First-principles data

Compound & Symmetry & System & Theory & Volume per atom [Å³ per atom] \\
\hline
GeSiN2O & No. 9 & under uniaxial strain of -2% in the [010] direction & MACE-MPA-0+D3(BJ) (machine-learned potential) & 12.7 \\
ordered Sn0.5Si0.5Pb2 & No. 156 & pressure: 4.5 GPa & optB88-vdW & 34.6 \\
ordered Sn0.3Ge0.3Si0.4 & No. 44 & - & PBEsol+SOC & 25.0 \\
Sc7InN8 & C2/m & +2.25% uniaxial strain along [010] & PBE & 11.9 \\